First-principles data

formula  symmetry  system  method  remark  result
Co2Hf3Ge4  C2/m  silicon replacing germanium (Si_Ge) (3-fold site), 1 out of 16  DFT (PBEsol)  -  average DOS within approximately ±0.4 eV of the Fermi level 0.557 states/eV per atom; spin polarisation of the electronic states near the Fermi level -0.14 %; cell spin magnetic moment 0.158 Bohr magnetons; largest local magnetic moment (spin contribution) 0.261 Bohr magnetons
HfCrAlC  P-6m2  neutral Hf vacancy, 32-atom cell  hybrid DFT (HSE06)  -  average DOS within approximately ±0.4 eV of the Fermi level 0.300 states/eV per atom; spin polarisation of the electronic states near the Fermi level -17.72 %; cell spin magnetic moment 16 Bohr magnetons; largest local magnetic moment (spin contribution) 2.377 Bohr magnetons
LuNbSi  P4/nmm  -  hybrid DFT (HSE06)  -  average DOS within approximately ±0.4 eV of the Fermi level 0.628 states/eV per atom
Pt3TeS2Se3  P3m1  neutral selenium-site vacancy (V_Se) (site 1 of 3), periodic cell with 36 atoms  DFT (r2SCAN)  -  average DOS within approximately ±0.4 eV of the Fermi level 0.241 states/eV per atom
Zr6PtGe2  P31m  neutral zirconium-site vacancy (V_Zr) (11-fold site), periodic cell with 27 atoms  DFT (PBEsol)  -  average DOS within approximately ±0.4 eV of the Fermi level 1.009 states/eV per atom
CaPd4Ga6  P-6m2  aluminum replacing gallium (Al_Ga) (11-fold site), 16.7% Al doping  r²SCAN+D3(BJ)-ATM  -  average DOS within approximately ±0.4 eV of the Fermi level 0.337 states/eV per atom
Co2AlSi2  P-3m1  -  HSEsol  -  average DOS within approximately ±0.4 eV of the Fermi level 0.226 states/eV per atom
Zr3MoAl2N2  P3m1  vanadium replacing zirconium (site 1 of 3), 1 out of 12  SOGGA11  -  average DOS within approximately ±0.4 eV of the Fermi level 0.496 states/eV per atom
ordered Pb4Se1.5S1.5  C2/m  -  HISS  -  average DOS within approximately ±0.4 eV of the Fermi level 0.283 states/eV per atom
Ni2MnFe  C2  -  DFT (PBEsol)  doubtful  average DOS within approximately ±0.4 eV of the Fermi level 1.344 states/eV per atom; spin polarisation of the electronic states near the Fermi level -7.15 %; largest local magnetic moment (spin contribution) 2.551 Bohr magnetons; alloy formation enthalpy from the P2/m parent compounds NiFe and NiMn 18.15 meV/atom
Sc6PtSeS  P-6  -  DFT (PBEsol)  -  average DOS within approximately ±0.4 eV of the Fermi level 1.062 states/eV per atom; modulus of rigidity (Hill average) 39.62 GPa; Young's modulus (Voigt–Reuss–Hill average) 103.6 GPa; highest zone-center phonon frequency of the computed cell 283.1 cm-1; alloy formation enthalpy from the P-62m parent compounds Sc6PtSe2 and Sc6PtS2 1.421 meV/atom; Poisson's ratio (Voigt–Reuss–Hill average) 0.307
Ti3AuH3  Pm-3n  bismuth replacing titanium (Bi_Ti), 1 out of 12  MS0  -  average DOS within approximately ±0.4 eV of the Fermi level 0.507 states/eV per atom
D011 nickel trialuminide  -  lead replacing aluminum (Pb_Al) (3-fold site), 1 out of 24  DFT (PBEsol)  -  average DOS within approximately ±0.4 eV of the Fermi level 0.295 states/eV per atom
Y3N2  R-3m  neutral Y vacancy (3-fold site), 35-atom cell  HSE12s  -  average DOS within approximately ±0.4 eV of the Fermi level 0.466 states/eV per atom
A15 V3Pd  Pm-3n  Ir substituting for V, 1 in 24  DFT (r2SCAN)  -  average DOS within approximately ±0.4 eV of the Fermi level 1.210 states/eV per atom
Sr2PdNi3Sn4  P-4m2  neutral Ni-on-Sn antisite (site 3 of 3), 30-atom cell  r²SCAN+rVV10  -  average DOS within approximately ±0.4 eV of the Fermi level 0.609 states/eV per atom
Nb3B2  P4/mbm  lead replacing niobium (Pb_Nb) (12-fold site), 16.7% Pb doping  DFT (PBEsol)  -  average DOS within approximately ±0.4 eV of the Fermi level 0.472 states/eV per atom
Hf3Zr2Ti2N7  C2/m  -  r²SCAN+SOC  -  average DOS within approximately ±0.4 eV of the Fermi level 0.387 states/eV per atom
ThSiSe  I4/mmm  neutral selenium-site vacancy (V_Se), periodic cell with 30 atoms  hybrid DFT (HSE06)  -  average DOS within approximately ±0.4 eV of the Fermi level 0.215 states/eV per atom
ordered Ta0.5Nb0.5Sn2  I4/mcm  -  optB86b-vdW  -  average DOS within approximately ±0.4 eV of the Fermi level 0.594 states/eV per atom
Ti3ZnO  Cmcm  -  BEEF-vdW  -  average DOS within approximately ±0.4 eV of the Fermi level 0.749 states/eV per atom
TaV5Rh2  P-4m2  molybdenum replacing tantalum (Mo_Ta), 1 out of 4  DFT (PBEsol)  -  average DOS within approximately ±0.4 eV of the Fermi level 1.011 states/eV per atom
ordered PtNiGe0.5Si0.5  P4mm  palladium replacing nickel (Pd_Ni), 1 out of 8  optB88-vdW  -  average DOS within approximately ±0.4 eV of the Fermi level 0.223 states/eV per atom
PtPd5Ag4  P4/mmm  nickel replacing palladium (Ni_Pd) (site 1 of 3), 1 out of 20  DFT (r2SCAN)  doubtful: the cells may be in different spin or electronic states, so their differences needn't come from the stated change  average DOS within approximately ±0.4 eV of the Fermi level 0.712 states/eV per atom; spin polarisation of the electronic states near the Fermi level -15.44 %; cell spin magnetic moment 3.838 Bohr magnetons
SrCa4Ag2  P21/m  neutral strontium-site vacancy (V_Sr), periodic cell with 28 atoms  HSEsol  -  average DOS within approximately ±0.4 eV of the Fermi level 0.680 states/eV per atom
Ta2Ni4AlGe5  I4/mmm  -  BEEF-vdW  -  average DOS within approximately ±0.4 eV of the Fermi level 0.486 states/eV per atom
Hf3Zr3C2N4  P3m1  Ge substituting for C (next to 6 Zr), 1 in 6  hybrid DFT (HSE06)  -  average DOS within approximately ±0.4 eV of the Fermi level 0.233 states/eV per atom
Sc3SiSe2  C2/c  neutral scandium-site vacancy (V_Sc) (site 2 of 2), periodic cell with 36 atoms  DFT (PBEsol)  -  average DOS within approximately ±0.4 eV of the Fermi level 0.287 states/eV per atom
ordered Sc3SiTe1.5Se0.5  P-1  -  r²SCAN+SOC  -  average DOS within approximately ±0.4 eV of the Fermi level 0.366 states/eV per atom
ScCoNiGe2  I-4m2  -  hybrid DFT (HSE06)  -  average DOS within approximately ±0.4 eV of the Fermi level 0.319 states/eV per atom; spin polarisation of the electronic states near the Fermi level 5.97 %; largest local magnetic moment (spin contribution) 1.623 Bohr magnetons
Y3Pd2Al7  R-3m  silicon replacing aluminum (Si_Al) (6-fold site), 3.57% Si doping  DFT (r2SCAN)  -  average DOS within approximately ±0.4 eV of the Fermi level 0.444 states/eV per atom
Ti3Ir2Ge3  P-62m  -  HSE12s  -  average DOS within approximately ±0.4 eV of the Fermi level 0.484 states/eV per atom